Computed values

Cu2 F1 O2 Rh1 [P2₁/m, #11]
functional: r2SCAN+U
total magnetic moment per atom: 0.00 Bohr magnetons per atom

bridgmanite (magnesium metasilicate) [Pnma, #62]
functional: r2SCAN meta-GGA
total magnetic moment per atom: 0.00 Bohr magnetons per atom

La1 O5 Sc1 Sr2 [P2₁2₁2₁, #19]
functional: r2SCAN meta-GGA
total magnetic moment per atom: 0.00 Bohr magnetons per atom

ScMo2N3 [P63/mmc]
functional: r2SCAN meta-GGA
total magnetic moment per atom: 0.00 Bohr magnetons per atom

Br6 Ca1 Cl6 Cr3 Cs1 Rb3 [P1, #1]
functional: r2SCAN+rVV10
remark: the magnetic order is undecided
total magnetic moment per atom: 0.20 Bohr magnetons per atom

Ba2 I1 Ni2 O12 Te1 [P312, #149]
functional: r2SCAN+U
remark: the magnetic order is undecided
total magnetic moment per atom: 0.06 Bohr magnetons per atom

N2 Nb5 [C2/c, #15]
functional: r2SCAN meta-GGA
total magnetic moment per atom: 0.00 Bohr magnetons per atom

Cr1 Pd1 Se3 [P2/m, #10]
functional: r2SCAN+rVV10
total magnetic moment per atom: 0.60 Bohr magnetons per atom

Co1 Ni1 O4 Y1 [Pnma, #62]
functional: r2SCAN+U
total magnetic moment per atom: 0.00 Bohr magnetons per atom

Ag1 Ba2 C1 [R3̄m, #166]
functional: r2SCAN meta-GGA
remark: the magnetic order is undecided
total magnetic moment per atom: 0.08 Bohr magnetons per atom

dinickel silicide [P6̄2m, #189]
functional: r2SCAN meta-GGA
total magnetic moment per atom: 0.00 Bohr magnetons per atom

Au2 Mn1 Zr1 [P6₃/mmc, #194]
functional: r2SCAN meta-GGA
total magnetic moment per atom: 0.00 Bohr magnetons per atom

Ag5AlS4 [P-421m]
functional: r2SCAN+rVV10
total magnetic moment per atom: 0.00 Bohr magnetons per atom

Fe1 Na1 Se2 [Fddd, #70]
functional: r2SCAN meta-GGA
total magnetic moment per atom: 0.00 Bohr magnetons per atom

AgIn2O2(OH)4 [P-1]
functional: r2SCAN+rVV10
total magnetic moment per atom: 0.00 Bohr magnetons per atom

Ge3Se4 [P-3]
functional: r2SCAN meta-GGA
total magnetic moment per atom: 0.00 Bohr magnetons per atom